Simulation summary

GeInLaS$_4$ in P2$_1$, No. 4, p-type transport; HSE06 with spin–orbit coupling; Seebeck coefficient at 300 K (doping 1e+18 per cm³): 524 μV/K; Seebeck coefficient at 300 K (doping 1e+19 per cm³): 328 μV/K; Seebeck coefficient at 300 K (doping 1e+20 per cm³): 150 μV/K; Seebeck coefficient at 300 K (doping 1e+21 per cm³): 35 μV/K
GaO$_3$Sc in R$\bar{3}$, No. 148, p-type transport; HSE06 with spin–orbit coupling; Seebeck coefficient at 300 K (doping 1e+18 per cm³): 783 μV/K; Seebeck coefficient at 300 K (doping 1e+19 per cm³): 584 μV/K; Seebeck coefficient at 300 K (doping 1e+20 per cm³): 387 μV/K; Seebeck coefficient at 300 K (doping 1e+21 per cm³): 196 μV/K